Q: What does r2SCAN+rVV10 give for InP(110) slab, initially bare, with Cl surface coverage of 8.2 atoms per square nanometre (1.47 nm^2 surface supercell) (remark: a rebuilt layer, which a real surface needn't reach)?
A: The number of broken back bonds in the cell is 3.